Calculated properties

Calculations on monoclinic Cd$_{2}$Zn$_{4}$S$_{2}$TeSe$_{3}$ (No. 5) with MN12-SX yield a computed smallest direct gap of 1.814 eV. Calculations on 2H-WSe$_{2}$ (-3% [0001] uniaxial strain) with HSE06+D3(BJ) yield a computed smallest direct gap of 1.871 eV. In the lab, unstrained WSe2 (2H, P63/mmc) shows a smallest direct gap of 1.73 eV. Calculations on monoclinic Hg$_{2}$MgZn$_{3}$S$_{6}$ (No. 8) (sheared by +2.25% between the [001] and [010] axes) with r²SCAN yield a computed smallest direct gap of 1.232 eV. Calculations on rhombohedral CaAl$_{2}$As$_{2}$ (No. 166) with r2SCAN-L yield a computed smallest direct gap of 1.344 eV. Calculations on CuGePS (R3m) (+1.12% shear strain between [1-100] and [11-20]) with HSE (remark: doubtful) yield a computed smallest direct gap of 0.627 eV. Calculations on hexagonal Mg$_{3}$BN$_{3}$ (No. 176) with WC yield a computed smallest direct gap of 2.580 eV. With HSE, we obtain for tetragonal Cs$_{3}$AuI$_{2}$ (No. 139) (at the lattice parameters of Rb$_{3}$AuI$_{2}$) a computed smallest direct gap of 3.275 eV. Calculations on trigonal RbNaPdC$_{2}$ (No. 156) with HSE yield a computed smallest direct gap of 2.065 eV. With rSCAN, we obtain for cubic NaCaAlH$_{6}$ (No. 216) (at the lattice parameters of NaSrAlH$_{6}$) a computed smallest direct gap of 2.670 eV. Calculations on trigonal ZnHfN$_{2}$ (No. 156) (+1.5% [0001] uniaxial strain) with GW (G₀W₀@r2SCAN) yield a computed smallest direct gap of 3.453 eV. With CAM-B3LYP, we obtain for orthorhombic SnSi$_{3}$ (No. 59) (-3% [010] uniaxial strain) a computed smallest direct gap of 3.660 eV. With HSEsol, we obtain for tetragonal Zn$_{3}$WN$_{4}$ (No. 121) ((100)-plane biaxial strain: -3%) a computed smallest direct gap of 3.343 eV. Calculations on tetragonal MgIn$_{2}$Se$_{4}$ (No. 111) with BLYP yield a computed smallest direct gap of 0.864 eV. Calculations on orthorhombic MgCdSSe (No. 26) with HSE yield a computed smallest direct gap of 2.864 eV. Calculations on tetragonal Ti$_{2}$Rh$_{2}$BiAs (No. 115) with HSEsol yield a computed smallest direct gap of 1.435 eV, a hole mass (harmonic mean over directions) of 0.518 m_e, a shear modulus (Hill average) of 59.74 GPa, a Young's modulus (Hill average) of 160.5 GPa, an elastic constant C11 of 255.5 GPa and an elastic constant C12 of 119.9 GPa. Calculations on monoclinic KNaMg$_{2}$Ge$_{4}$O$_{10}$F$_{2}$ (No. 12) with B3LYP yield a computed smallest direct gap of 5.438 eV.